Computed values

Q: What does r2SCAN+rVV10//rev-vdW-DF2 give for CH3C(CH3)N* on the Si-terminated hexagonal MoSi2(10-11) surface (remark: the same calculation in rev-vdW-DF2 missed its lab check)?
A: The formation energy (against CH4(g), NH3(g) and H2(g)) is 1.76 eV.

Task: estimate the r2SCAN+rVV10//rev-vdW-DF2 result for cyclo[C(CHCH)CHCHCHCHCH] adsorbed on Ru(10-11) (remark: the same calculation in rev-vdW-DF2 missed its lab check).
Answer: formation energy (against CH4(g) and H2(g)) 6.08 eV

Task: estimate the rev-vdW-DF2 result for SiBr* on Mo(321) (remark: this method missed its lab check).
Answer: formation energy (against SiH4(g), HBr(g) and H2(g)) -2.18 eV

Q: What does RPBE//rev-vdW-DF2 give for Ti(NH2)(HI)I on N/Ti-terminated TiN(100) (remark: the same calculation in rev-vdW-DF2 missed its lab check; some starts fell apart, so it may be short-lived)?
A: The formation energy (against Ti(s), HI(g), NH3(g) and H2(g)) is -1.95 eV.

Task: estimate the optB88-vdW//rev-vdW-DF2 result for Ir(CH3COCHCOCH3)2 adsorbed on the (211) face of iridium (acac: acetylacetonate) (remark: the same calculation in rev-vdW-DF2 missed its lab check).
Answer: formation energy (against Ir(s), CH4(g), H2O(g) and H2(g)) 7.23 eV

Q: What does HISS give for the O-site N dopant in low-density a-InGaZnO4 (4.75 g/cc) (O site originally coordinated by Ga (1.82 Å) and two In (2.07, 2.17 Å), EF at the CBM, referenced to ½N2 and ½O2) (remark: a learned potential made the glass; not checked against measurements, and a related check on crystals missed; one site in one model)?
A: The formation energy (charge +1) is 7.11 eV and the formation energy (charge -1) is 4.20 eV.

Q: What does RPBE//rev-vdW-DF2 give for SiBr2I adsorbed on Si-terminated Mo3Si(110) (remark: the same calculation in rev-vdW-DF2 missed its lab check)?
A: The formation energy (against HBr(g), SiH4(g), HI(g) and H2(g)) is -2.82 eV.

Task: estimate the DD-PBE0 result for one N atom replacing one O atom in amorphous In-Ga-Zn oxide (In:Ga:Zn atomic ratio 4:2:3) (O site with d(O–Zn) = 2.08 Å and d(O–In) = 2.11, 2.18, 2.21 Å in the defect-free cell, εF at CBM, μ = ½E(N2) and ½E(O2)) (remark: a learned potential made the glass; not checked against measurements, and a related check on crystals missed; a single hole may be bound too weakly; one site in one model).
Answer: formation energy (charge 0) 4.98 eV

Task: estimate the HSE06 (relaxed in HSE06) result for interstitial O in non-crystalline Ga-Zn oxide of metal ratio Ga:Zn = 5:1 (peroxide configuration when the defect charge is 0, one O coordinated to Ga at 1.94 and 2.03 Å, the other to Ga at 1.91 and 2.08 Å, Fermi energy at the conduction band edge, relative to ½O2) (remark: a learned potential made the glass; not checked against measurements, and a related check on crystals missed; one site in one model; a lower form of another sort isn't counted).
Answer: formation energy (charge -1) -0.15 eV

Task: estimate the r2SCAN result for V_N near the interfaces of Si3N4 on polar-terminated Al0.25Ga0.75N (interface 2, Al0.25Ga0.75N (000-1) (N face)/amorphous Si3N4, d = 4.0 Å into the Si3N4, site bonded to 3 Si atoms, Fermi level at the VBM of Al0.25Ga0.75N, against N2 molecules) (remark: one site in one model; not checked against measurements).
Answer: formation energy (charge +2) -1.32 eV, formation energy (charge +1) -0.36 eV and formation energy (charge 0) 2.91 eV

Task: estimate the HISS result for missing O atom near the interface of amorphous HfO2 with amorphous Al2O3 (with the Fermi level at the a-HfO2 VBM and O2 molecules as reference state, 1.9 Å into a-Al2O3 from interface 2, bonds to 3 aluminum and 1 hafnium) (remark: one site in one model; not converged with the cell's size; not checked against measurements).
Answer: formation energy (charge +1) 2.85 eV

Q: What does HSE06 (relaxed in HSE06) give for interstitial F in non-crystalline In-Ga oxide of metal ratio In:Ga = 2:1 (fluoride when the charge is -1, F bridging Ga, In and In at 1.93, 2.18 and 2.48 Å respectively, Fermi level at the CB minimum, chemical potential set by ½F2) (remark: a learned potential made the glass; not checked against measurements; one site in one model; includes a lasting rearrangement of the glass)?
A: The formation energy (charge -1) is -2.63 eV.

Q: What does r2SCAN+rVV10//rev-vdW-DF2 give for Rh(CO) adsorbed on Rh(111) (remark: the same calculation in rev-vdW-DF2 missed its lab check; the slab's lower magnetic state isn't used)?
A: The formation energy (against Rh(s), CH4(g), H2O(g) and H2(g)) is 2.22 eV.

Task: estimate the optB88-vdW//rev-vdW-DF2 result for Ni(CH2CHCH2)Cp adsorbed on Al/Ni-terminated NiAl(110) precovered with 12.8 Al per nm² (A = 0.94 nm²) (remark: the same calculation in rev-vdW-DF2 missed its lab check on clean surfaces).
Answer: formation energy (against Ni(CH2CHCH2)Cp(g)) -0.87 eV

Task: estimate the r2SCAN+rVV10//rev-vdW-DF2 result for CH3CH(CH2)NC(CH3)NCH(CH3)CH3* on Co(0001) (remark: the same calculation in rev-vdW-DF2 missed its lab check).
Answer: formation energy (against CH4(g), NH3(g) and H2(g)) 6.35 eV

Task: estimate the optB88-vdW//rev-vdW-DF2 result for adsorbed SiH2OCH(CH2N(CH3)2)(CH3) on the (111) surface of copper (remark: the same calculation in rev-vdW-DF2 missed its lab check).
Answer: formation energy (against CH4(g), NH3(g), H2O(g), SiH4(g) and H2(g)) 2.57 eV